DD-PBE0 predicts that F occupying the oxygen site in amorphous 4:2:3 In-Ga-Zn oxide (site bonds in the undoped host: Ga–O 1.80 Å, Zn–O 1.89 Å, In–O 2.14 Å, EF = E_VBM + Eg, atomic references ½F2 and ½O2) (remark: a learned potential made the glass; not checked against measurements; one site in one model) has an energy required to form the defect in charge state +1 of -0.27 eV.
DD-PBE0 gives amorphous indium gallium oxide (In:Ga = 1:2 in atomic ratio) with interstitial chlorine (at a site where it rests at charge -1 as a chloride ion, with Cl bonded to Ga at 2.33 Å, Fermi level at the conduction band minimum, against ½Cl2) (remark: a learned potential made the glass; not checked against measurements; one site in one model; includes a lasting rearrangement of the glass) an energy required to form the defect in charge state -1 of -0.75 eV.
r²SCAN+rVV10//rev-vdW-DF2 predicts that CH2CHCHC adsorbed on Si-terminated ZrSi2(021) (axes c < a < b) (remark: the same calculation in rev-vdW-DF2 missed its lab check) has a formation energy relative to CH4(g) and H2(g) of 4.17 eV.
HSE06 (relaxed in HSE06) predicts that interstitial N2 in a-InGaZnO with In:Ga:Zn = 2:3:1 (void-adjacent site where it sits as molecular N2 in charge state 0, neither N bonded to a metal, EF at the CBM, relative to N2 gas) (remark: a learned potential made the glass; not checked against measurements; without dispersion; one site in one model) has an energy required to form the defect in charge state 0 of 1.69 eV.
HISS gives interstitial H near the a-Al2O3/a-InGaZnO4 interface (0.4 Å from interface 2 in a-InGaZnO4, bonded to 1 O for q = +1 and to 1 In for q = -1, EF at the VBM of a-InGaZnO4, relative to H2 molecules) (remark: one site in one model; its depth differs with its charge; not checked against measurements) a formation energy of the -1 charge state of 4.23 eV.
optB88-vdW//rev-vdW-DF2 predicts that adsorbed RhF on Al/Rh-terminated RhAl(110) (remark: the same calculation in rev-vdW-DF2 missed its lab check) has a formation energy, ΔE_form, using solid Rh, HF gas and H2 gas as references of 0.60 eV.
rev-vdW-DF2 gives the CHNH adsorbate on the Si termination of HfSi(210) (axis convention b < c < a) (remark: this method missed its lab check) a formation energy w.r.t. CH4(g) + NH3(g) + H2(g) of 0.96 eV.
optB88-vdW//rev-vdW-DF2 predicts that ring-C6 adsorbed on Si-terminated CoSi2(111) (ring-C6: a ring of bare carbon atoms) (remark: the same calculation in rev-vdW-DF2 missed its lab check) has a formation energy relative to CH4(g) and H2(g) of 13.33 eV.
DD-PBE0 gives a-InGaZnO4 + 1 H2O (incorporated molecularly or as 2 OH) (mean over sites beside voids, Fermi level at the conduction band minimum, against water vapour) (remark: a learned potential made the glass; not checked against measurements, and a related check on crystals missed; without dispersion) a formation energy (charge 0, as two hydroxyls) of -0.87 eV and a formation energy (charge 0, as a whole molecule) of -0.52 eV.
r²SCAN+rVV10//rev-vdW-DF2 predicts that Rh adatom bearing a cyclic C(CH2)CHCHCHCH ligand on Rh(211) (remark: the same calculation in rev-vdW-DF2 missed its lab check; the slab's lower magnetic state isn't used) has a formation energy, ΔE_form, using solid Rh, CH4 gas and H2 gas as references of 4.87 eV.
optB88-vdW//rev-vdW-DF2 predicts that adsorbed Al(CH3)F on Al/Ir-terminated IrAl(110) (remark: the same calculation in rev-vdW-DF2 missed its lab check) has a formation energy relative to Al(s), CH4(g), HF(g) and H2(g) of -2.98 eV.
r2SCAN predicts that Cl occupying the oxygen site in amorphous 2:1:2 In-Ga-Zn oxide (O position, pre-defect bond distances (Å): 1.88 (Zn), 2.07 (Ga), 2.16 (In), 2.34 (In), EC − EF = 0, ref. ½Cl2 and ½O2) (remark: a learned potential made the glass; not checked against measurements; one site in one model) has an energy required to form the defect in charge state +1 of 1.76 eV.
r2SCAN predicts that substitutional N on the O site in amorphous In-Zn-O (In:Zn = 1:2) (site: O, original coordination: 2 Zn (2.02, 2.04 Å) + 2 In (2.09, 2.16 Å), Fermi level: CBM, reference states: ½N2 and ½O2) (remark: a learned potential made the glass; not checked against measurements, and a related check on crystals missed; one site in one model; in a larger cell the conduction band may take its electrons) has an energy required to form the defect in charge state -1 of 4.57 eV.
r²SCAN+rVV10//rev-vdW-DF2 gives CCHCHCCHO adsorbed on Ir(111) (remark: the same calculation in rev-vdW-DF2 missed its lab check) a formation energy w.r.t. CH4(g) + H2O(g) + H2(g) of 5.71 eV.
optB88-vdW//rev-vdW-DF2 gives CCC adsorbed on the Ru(10-11) surface (remark: the same calculation in rev-vdW-DF2 missed its lab check) a formation energy relative to CH4(g) and H2(g) of 3.96 eV.
r2SCAN gives one absorbed water molecule (undissociated or split into a hydroxyl pair) in an amorphous oxide with cation ratio In:Ga:Zn = 1:4:1 (at a site beside a void where it rests at charge 0 as a whole molecule, with O bonded to In at 2.24 Å, Fermi level at the conduction band minimum, against water vapour) (remark: a learned potential made the glass; not checked against measurements, and a related check on crystals missed; without dispersion; one site in one model) an energy required to form the defect in charge state 0 of -0.57 eV.
PBEsol on r²SCAN geometries predicts that a neutral Ti vacancy in Ti2N (space group P42/mnm) (remark: not checked against measurements) has an E_f (bulk Ti reference) of 4.10 eV.
optB88-vdW//rev-vdW-DF2 predicts that CH2C(ads) on NiSi2(111) with Si termination (remark: the same calculation in rev-vdW-DF2 missed its lab check) has a formation energy relative to CH4(g) and H2(g) of 2.74 eV.
DD-PBE0 predicts that substitutional N on the O site in amorphous Ga-Zn-O (Ga:Zn = 1:2) (O site whose first shell was Zn at 1.95, 1.97, 2.00 and 2.02 Å, electron chemical potential at the CBM, atomic chemical potentials set by ½N2 and ½O2) (remark: a learned potential made the glass; not checked against measurements, and a related check on crystals missed; a single hole may be bound too weakly; one site in one model) has an energy required to form the defect in charge state 0 of 4.44 eV.
r²SCAN+rVV10//rev-vdW-DF2 gives SiFN(CH3)2 adsorbed on RhSi(011) (MnP type, b < a < c setting) with Si termination (remark: the same calculation in rev-vdW-DF2 missed its lab check) a formation energy against CH4(g), NH3(g), SiH4(g), HF(g) and H2(g) of -1.68 eV.
HSE06 (relaxed in HSE06) gives interstitial F in amorphous In-Ga oxide (In:Ga = 1:5) (mean over sites, Fermi level at the conduction band minimum, against ½F2) (remark: a learned potential made the glass; not checked against measurements) an energy required to form the defect in charge state -1 of -3.33 eV.
r²SCAN+rVV10//rev-vdW-DF2 predicts that Co(CH3CH(CH3)NCHCNCH(CH3)CH3) adsorbed on Co/Si-terminated CoSi(100) (remark: the same calculation in rev-vdW-DF2 missed its lab check; the energy of spin polarization is rev-vdW-DF2's; the slab's lower magnetic state isn't used) has a formation energy relative to Co(s), CH4(g), NH3(g) and H2(g) of 7.00 eV.
DD-PBE0 gives Cl interstitial in 1:2:1 (In:Ga:Zn) amorphous In-Ga-Zn oxide (at a site where it is a chloride anion at net charge -1, Cl bound to neighboring Ga at 2.28 Å and In at 2.57 Å, electron chemical potential at the CBM, μ_Cl = ½μ(Cl2)) (remark: a learned potential made the glass; not checked against measurements; one site in one model; includes a lasting rearrangement of the glass) an energy required to form the defect in charge state -1 of -2.31 eV.
RPBE//rev-vdW-DF2 predicts that CH3N(CH2)CH2CN(CH3)CH3 adsorbed on the Ni(111) surface (remark: the same calculation in rev-vdW-DF2 missed its lab check) has a formation energy w.r.t. CH4(g) + NH3(g) + H2(g) of 8.71 eV.
RPBE//rev-vdW-DF2 gives cyclo-[CH2CH2CHCHCH] on Si-terminated TaSi2(10-12) (remark: the same calculation in rev-vdW-DF2 missed its lab check) a formation energy relative to CH4(g) and H2(g) of 5.74 eV.
rev-vdW-DF2 gives OH on Br-precovered Mo(110) (6.2 Br/nm²) (1.12 nm² surface supercell) (remark: this method missed its lab check on clean surfaces) a formation energy relative to H2O(g) and H2(g) of -1.18 eV and a weakening of adsorption relative to the clean surface (positive if weaker) of 0.23 eV.
r²SCAN+rVV10//rev-vdW-DF2 predicts that SiHCl/δ-Ni2Si(100) (Ni-terminated, axes b < a < c) (remark: the same calculation in rev-vdW-DF2 missed its lab check) has a formation energy w.r.t. SiH4(g) + HCl(g) + H2(g) of -2.37 eV.
rev-vdW-DF2 predicts that CH2C(O)O adsorbed on the Cu(111) surface (remark: this method missed its lab check) has a formation energy w.r.t. CH4(g) + H2O(g) + H2(g) of 3.09 eV.
optB88-vdW//rev-vdW-DF2 gives adsorbed SiClI2 on Ni/Si-terminated NiSi(111) (remark: the same calculation in rev-vdW-DF2 missed its lab check) a ΔEf [HCl(g)/SiH4(g)/HI(g)/H2(g) reference] of -3.77 eV.
HISS predicts that an O vacancy near the interface of HfO2 on Si(001) (5.3 Å into the amorphous HfO2 from interface 1, the upper (001) face of Si against HfO2, at a site bonded to 3 Hf, Fermi level at the VBM of Si, against O2 molecules) (remark: one site in one model; the defect moves or rebonds away from this site; not converged with the cell's size; a lower structure may be missing; not checked against measurements) has a formation energy of the +2 charge state of 2.08 eV.
HISS gives O interstitial in 3:1:1 (In:Ga:Zn) amorphous In-Ga-Zn oxide (at a site where it rests at charge 0 as a peroxide ion, with O bonded to In at 2.23 Å, In at 2.26 Å, and O bonded to In at 2.08 Å, Ga at 2.14 Å, Fermi level at the conduction band minimum, against ½O2) (remark: a learned potential made the glass; not checked against measurements, and a related check on crystals missed; a single hole may be bound too weakly; one site in one model) an energy required to form the defect in charge state -1 of 0.38 eV.
r²SCAN+rVV10//rev-vdW-DF2 gives Mo(NH2)Cl bound to the (001) face of β-Mo2N terminated by both molybdenum and nitrogen (remark: the same calculation in rev-vdW-DF2 missed its lab check; the program warned about an electronic state) a formation energy relative to Mo(s), HCl(g), NH3(g) and H2(g) of -2.25 eV.